formula & symmetry & method & remark & result \\
\hline
cubic RbAu(100)/cubic BaSnO$_{3}$(100), coincidence cell 2 & - & r²SCAN+rVV10 & - & ideal work of separation 1.07 J/m²; closest atomic contact across the interface 2.72 Å; interfacial dipole energy -3.70 eV \\
BeTa on amorphous HfO2 & - & DFT-r2SCAN & a learned potential made the glass & vacuum work function of the separated metal slab 4.05 eV; work of separation W$_{sep}$ without relaxation 3.29 J/m² \\
rhombohedral BaNiF$_{6}$(11$\bar{2}$0)/trigonal CaZn$_{2}$P$_{2}$(0001) & - & r²SCAN+rVV10 & - & ideal work of separation 0.870 J/m²; closest atomic contact across the interface 2.01 Å; interfacial dipole energy 2.24 eV \\
1L MoSSe (Se side down) contacted by Au(111) & - & r²SCAN+rVV10 & - & ideal work of separation (unrelaxed) 0.620 J/m²; vertical distance between the monolayer and the surface 2.98 Å; WF of the contact 5.34 eV; shift of the vacuum level caused by the 2D overlayer -0.0362 eV \\
SrWN3 & P1 & DFT-HSE06 & - & computed E$_{g}$ (direct) 2.22 eV \\
rhombohedral Bi(0001)/tetragonal LaOF(101) & - & r²SCAN+rVV10 & this method failed a lab check: work of separation & ideal work of separation 0.311 J/m² \\
cubic InP(110)/cubic TiNiSn(110) & - & r²SCAN+rVV10 & - & ideal work of separation 2.56 J/m²; closest atomic contact across the interface 2.21 Å; interfacial dipole energy -0.0476 eV \\
CaCu5-type YCo$_{5}$(0001)/cubic NiMnSb(111) & - & r²SCAN+rVV10 & - & ideal work of separation 3.99 J/m²; closest atomic contact across the interface 2.35 Å; V$_{CPD}$ 0.868 eV \\
film of hexagonal Ti$_{2}$InN(0001) on hexagonal WS$_{2}$(0001) & - & r²SCAN+rVV10 with HSE06 band edges & this method failed a lab check: a barrier's change between two metals on one substrate & n-type Schottky barrier height 0.501 eV; p-type Schottky barrier height 1.00 eV \\
orthorhombic TiGe$_{2}$(001)/fcc Cu(111), coincidence cell 2 & - & r²SCAN+rVV10 & - & ideal work of separation 3.12 J/m²; closest atomic contact across the interface 2.46 Å; V$_{CPD}$ -1.06 eV \\
cubic MgSe(100) grown on rhombohedral CdCN$_{2}$(01$\bar{1}$2) & - & r²SCAN+rVV10 with HSE06 band edges & - & E$_{v}$(MgSe) - E$_{v}$(CdCN$_{2}$) 1.19 eV; E$_{c}$(MgSe) - E$_{c}$(CdCN$_{2}$) 0.129 eV \\
3C-Ag(110)/tetragonal ZnSnAs$_{2}$(100), coincidence cell 3 & - & r²SCAN+rVV10 & this method failed a lab check: work of separation & ideal work of separation 1.31 J/m² \\